DFT results

Ag1 Cd1 Na1 Si1 Te4 in I4̄, no. 82 / PBEsol / softest optical mode frequency at q = 0 (negative if unstable): 10.20 1/cm
Y₂LaNi intermetallic in P4mm, no. 99 / PBEsol / single-crystal elastic constant C13: 36.06 GPa / single-crystal elastic constant C33: 61.72 GPa / single-crystal elastic constant C44: 12.61 GPa / orientationally averaged unscreened plasma frequency: 3.418 eV / in-plane Drude plasma frequency: 3.669 eV / unscreened plasma frequency along c: 2.850 eV